Simulation summary

Within r2SCAN+rVV10, cadmium carbodiimide (CdCN₂) [R3̄m] (gap: own, wavelength: 589, thickness: 500) is found to have a theoretical height of the onset of absorption above the band gap of 1.26 eV, a theoretical Kane energy of the transition across the least direct gap of 0.00 eV, a refractive index at 589 nm of 2.20 and a birefringence at 589 nm of 0.860.
Within BSE on r2SCAN, CdZn₃S₄ [P4̄3m] is found to have a linear dichroism of the S K edge of 0.00 Mb and a depth of the S K edge's first peak under the conduction band by the Bethe-Salpeter equation of -1.1 eV.